Calculations on B2 ScAl (Pm-3m) with optB86b-vdW yield a volume of 19.0 Å³ per atom.

Calculations on W5GeSi9 (Fmm2) (-3% biaxial strain in the (001) plane) with PBE yield a volume of 13.2 Å³ per atom.